| Formula | Symmetry | Case | Method | Remark | Result |
|---|---|---|---|---|---|
| (11-20) trigonal CSi3 surface | No. 156 | film thickness 5.1 Å | PW91 | doubtful: it includes the strain energy of another functional's geometry | γ_surf 0.96 J/m^2 |
| tetragonal ordered NiSe0.5Te0.5 | No. 99 | sheet, 3-layer | DFT (LDA) | - | electronic DOS in a window of about ±0.2 eV centered on the Fermi energy 0.959 states/eV per atom |
| monoclinic WMoSeTe3 | No. 12 | sheet, thickness 1 layer | PW91 | - | calculated electronic band gap 1.21 eV |
| rhombohedral CeLaH4 | No. 166 | neutral antisite Ce on the La sublattice, 24-atom simulation cell | DFT-PBEsol | doubtful | electronic DOS in a window of about ±0.4 eV centered on the Fermi energy 1.309 states/eV per atom; spin polarisation of the electronic states near the Fermi level 62.71 % |